Calculated properties

Calculations on Pb(Nb) in ferroelectric LiNbO₃ with r²SCAN with HSE06 band edges (remark: spin-orbit coupling matters here, and is left out; the host's gap is unsure; the carriers probably lie mostly on the host's atoms; this method missed its lab check) yield a transition level above valence band (+1/-1) of 1.26 eV and a transition level below conduction band (+1/-1) of 3.77 eV.

With DD-r²SCAN, we obtain for Ta on Hf's site next to Y on Hf's site in monoclinic HfO2 (P21/c) (in its lowest form at each charge) (remark: its two charges lie on unlike sites or axes; not checked against measurements) a transition level above valence band (0/-1) of 5.22 eV, a pressure coefficient of the transition level's height above the valence band (0/-1) of 20 meV/GPa and a pressure coefficient of the transition level's depth below the conduction band (0/-1) of -12 meV/GPa.

Calculations on the Ti(Si)–v(Si) complex in 4H-CSi (No. 186) (at the h site of Si and the k site of Si, spin moment 2 μB in charge state -2 and 1 μB in charge state -3) with hybrid DFT (HSE06) yield a transition level above valence band (-2/-3) of 2.60 eV and a transition level below conduction band (-2/-3) of 0.54 eV.

Calculations on the Al(Si)–C(Si) complex in quartz (O₂Si) (No. 154) (μ_tot(q = 0) = 1 μB, μ_tot(q = -1) = 0 μB) with DFT (r2SCAN) (remark: this method missed its lab check) yield a transition level above valence band (0/-1) of 1.27 eV and a transition level below conduction band (0/-1) of 5.34 eV.

With DD-r²SCAN, we obtain for the Al(Ge)–v(O) complex in argutite (GeO₂) (lowest-energy configuration for each charge state) (remark: its two charges lie on unlike sites or axes; not checked against measurements) a transition level above valence band (+1/-1) of 3.63 eV, a pressure coefficient of the transition level's height above the valence band (+1/-1) of 0 meV/GPa and a pressure coefficient of the transition level's depth below the conduction band (+1/-1) of 52 meV/GPa.

Calculations on Pᵢ in stibnite (S₃Sb₂) with hybrid DFT (HSE06) (remark: a lower state may be missing; this method missed its lab check) yield a transition level above valence band (+3/+1) of 0.98 eV, a transition level below conduction band (+3/+1) of 0.86 eV, a transition level above valence band (+1/-1) of 1.11 eV and a transition level below conduction band (+1/-1) of 0.72 eV.

With DFT (r2SCAN), we obtain for the Cl(O)–Nb(Zr) complex in monoclinic O₂Zr (No. 14) (lowest-energy configuration for each charge state) (remark: not checked against measurements) a transition level above valence band (+1/0) of 3.22 eV, a pressure coefficient of the transition level's height above the valence band (+1/0) of 16 meV/GPa and a pressure coefficient of the transition level's depth below the conduction band (+1/0) of -15 meV/GPa.

With DD-RSH-CAM, we obtain for Au(Ta) in ferroelectric LiO₃Ta (remark: spin-orbit coupling matters here, and is left out; less sure for a partly filled d or f shell; a charge may not be stable) a transition level above valence band (+1/0) of 1.94 eV, a transition level below conduction band (+1/0) of 4.60 eV, a transition level above valence band (0/-1) of 3.19 eV, a transition level below conduction band (0/-1) of 3.35 eV, a transition level above valence band (-1/-2) of 3.20 eV and a transition level below conduction band (-1/-2) of 3.34 eV.

Calculations on interstitial As in GaAl3P4 (P-43m) (an ordered alloy) with r²SCAN with HSE06 band edges (remark: a lower state may be missing) yield a transition level above valence band (+1/-1) of 1.54 eV and a transition level below conduction band (+1/-1) of 0.77 eV.

With HSE06 on r²SCAN geometries, we obtain for an extra Ni atom in amorphous Nb2O5 (mean over cells' lowest sites) (remark: not checked against measurements; a learned potential made the glass; charge or spin leaves the guest in some cells) a transition level above valence band (+2/+1) of 3.62 eV.

With G₀W₀@r²SCAN + r²SCAN relaxation energies, we obtain for Sb(Al) in Al₂MgO₄ spinel (remark: a charge may not be stable; an unsure finite-size correction; the host's gap may be too narrow; not converged with the cell's size; not checked against measurements) a transition level above valence band (-2/-3) of 7.75 eV and a transition level above valence band (-3/-4) of 7.82 eV.

Measurements on OZn (P63mc) find a defect level above the valence band of 0.45 eV (for Au, acceptor, photoluminescence) and a defect level above the valence band of 450 meV (for Au, acceptor, approximate). With HISS, we obtain for Au(Zn) in wurtzite OZn (μ_tot(q = 0) = 1 μB, μ_tot(q = -1) = 0 μB) (remark: this method missed its lab check) a transition level above valence band (0/-1) of 2.04 eV and a transition level below conduction band (0/-1) of 1.42 eV.

Calculations on the Y(La)–v(O) complex in hexagonal La₂O₃ (lowest-energy configuration for each charge state) with hybrid DFT (HSE06) (remark: not checked against measurements) yield a transition level above valence band (+1/0) of 4.16 eV, a pressure coefficient of the transition level's height above the valence band (+1/0) of 15 meV/GPa and a pressure coefficient of the transition level's depth below the conduction band (+1/0) of -10 meV/GPa.

Calculations on the Pt(Si)–Fᵢ complex in Si-I (spin state with total moment 0 μB for defect charge +1 and 1 μB for defect charge 0, metastable form of the defect at charge 0) with HISS (remark: it has rearranged away from the named sites; this method missed its lab check) yield a transition level above valence band (+1/0) of 1.04 eV and a transition level below conduction band (+1/0) of 0.38 eV.

With DFT (r2SCAN), we obtain for the In(Ge)–In(Ge) complex in diamond-cubic Ge (μ_tot(q = 0) = 0 μB, μ_tot(q = -1) = 1 μB) (remark: the pair isn't bound at some charges; this method missed its lab check) a transition level above valence band (0/-1) of 0.14 eV and a transition level below conduction band (0/-1) of 0.31 eV.

With r²SCAN+rVV10 on r²SCAN geometries, we obtain for amorphous MgAl₂O₄ with one added Ir atom (ground-state site in each structural model, averaged over models) (remark: not checked against measurements; a learned potential made the glass) a transition level above valence band (+3/+2) of 1.11 eV, a transition level above valence band (+2/+1) of 1.18 eV, a transition level above valence band (+1/0) of 2.55 eV and a transition level above valence band (0/-1) of 2.59 eV.